DFT results

| formula | case | functional | remark | isotropic ²⁹Si hyperfine coupling a [MHz] | axial ²⁹Si hyperfine coupling b (A∥ = a + 2b) [MHz] |
|---|---|---|---|---|---|
| elemental silicon (Si) | substitutional vanadium atom, charge 0, spin 1/2, about D2d symmetry, nucleus: Si with 3 Si at 2.35 Å and 1 V at 2.45 Å, 2.45 Å from the atom with the most spin, mean of 4 alike | DD-PBE0 on HSE06 geometries | the ground state is unsure; sensitive to the k-mesh; the isotropic part lacks core polarization | 56.1 | 6.02 |